{"formula": "FeNbTa₂Zr₂", "sg": "C2/m", "xc": "HSE06 hybrid DFT", "calculated energy gap [eV]": 0.0}
{"formula": "Ir₆Ti₅Zn(001) surface", "sg": "Immm", "case": "12.3 Å thick film", "xc": "HSE06 hybrid DFT", "calculated energy gap [eV]": 0.0}
{"formula": "BAl3N2As2", "sg": "Cm", "xc": "DFT (PBEsol)", "calculated energy gap [eV]": 0.0}
{"formula": "ordered ZnS₀.₈Se₀.₂(100) surface", "sg": "I4̄m2", "case": "5.7 Å thick film", "xc": "HSE06 hybrid DFT", "calculated energy gap [eV]": 3.2}
{"formula": "Sr₂CeO₄ (distrontium cerate)", "sg": "Pbam", "case": "(100) surface plane, 9.1 Å thick film", "xc": "HSE06 hybrid DFT", "calculated energy gap [eV]": 3.2}
{"formula": "FeMoV₂(110) surface", "sg": "Fm3̄m", "case": "6.2 Å thick film", "xc": "r2SCAN meta-GGA", "calculated energy gap [eV]": 0.0}
{"formula": "Cd₂Cs₃O₈Ti₂Tl", "sg": "P4̄", "xc": "BEEF-vdW", "calculated energy gap [eV]": 2.9}
{"formula": "ordered In₀.₆Ga₀.₂Al₀.₂Sb(100) surface", "sg": "Imm2", "case": "9.0 Å thick film", "xc": "HSE06 hybrid DFT", "calculated energy gap [eV]": 1.1}
{"formula": "tetragonal AgCl₂Cs(001) surface", "case": "9.7 Å thick film", "xc": "HSEsol", "calculated energy gap [eV]": 3.6, "experiment": "AgCl2Cs (Cmcm): optical gap 4.38 eV (powder, indirect, microcrystals grown with NaCl additive (Na/Ag = 0.5), Tauc plot)"}
{"formula": "InNi₂Sn₂", "case": "(100)-oriented slab, t_film ≈ 9 Å, surface ∥ parent {100}_tet", "xc": "WC", "calculated energy gap [eV]": 0.0}
{"formula": "AsFeSe(010) surface", "sg": "P2₁/c", "case": "8.7 Å thick film", "xc": "HISS", "calculated energy gap [eV]": 0.3, "experiment": "bulk AsFeSe (arsenopyrite type, P21/c): band gap 0.6 eV (ceramic, thermal gap, from data at 600-900 K, resistivity versus temperature)"}
{"formula": "Ta₈Zn", "case": "(110)-oriented slab, t ≈ 14 Å, outermost Ta atoms replaced with Zr", "xc": "HISS", "calculated energy gap [eV]": 0.0}